DFT results

Within PBEsol with ACBN0's U's, chalcopyrite MgSiP2 is found to have an average p-shell U value of the most electronegative anion from the ACBN0 functional of 3.7 eV. Within PBEsol with ACBN0's U's, β′-MoO3 in P21/c is found to have an average p-shell U value of the most electronegative anion from the ACBN0 functional of 7.9 eV. Ni2Mn3O8 in #12 was studied in PBEsol with ACBN0's U's, where its average p-shell U value of the most electronegative anion from the ACBN0 functional equals 5.5 eV. Within PBEsol with ACBN0's U's, wolframite InTaO4 in P2/c is found to have an average p-shell U value of the most electronegative anion from the ACBN0 functional of 8.4 eV.